According to r2SCAN, Ba2Tl2O5 [Ima2] (+2.4% (001) biaxial strain) has a theoretical band gap of 0.0 eV.
At the MS0 level, Zr4RuCu [Cmmm] shows a density of states within about 0.2 eV of the Fermi level of 0.606 states/eV per atom.
At the r2SCAN+D3(BJ)-ATM level, ZrMo [P4/nmm] shows a theoretical band gap of 0.0 eV.
At the HSE06+BSE level, Al4CO4 [Cmc21] (+2.25% [001] uniaxial strain) shows a refractive index at 589 nm with excitons of 1.912. In experiments on unstrained Al4CO4 (orthorhombic), the refractive index is 2.01 (at 589 nm, greatest principal value).